First-principles data

[vdW-DF-C09] ZrScPd4Zn6 (I4mm, tetragonal) (remark: doubtful: it includes the strain energy of another functional's geometry): heat of formation = -0.45 eV per atom
[PET-OMat-S (machine-learned potential)] Nb5Ru (P4/mmm, tetragonal): C44 = 31.70 GPa, VRH Poisson's ratio = 0.394, vL (polycrystal) = 5.296 km/s, transverse wave speed cT in a polycrystalline solid = 2.215 km/s, θD from the mean sound velocity = 287.1 K
[DFT-HSE06] Zn3In2O6 (R3m, rhombohedral), +1.5% biaxial strain in the (0001) plane: calculated energy band gap = 2.26 eV; vs expt.: unstrained Zn3In2O6 (lamellar, wurtzite-type ZnO slabs interspersed with InO3 lamella, R-3m): band gap 2.6 eV
[WC] Ti6O (Cmmm, orthorhombic): heat of formation = -0.88 eV per atom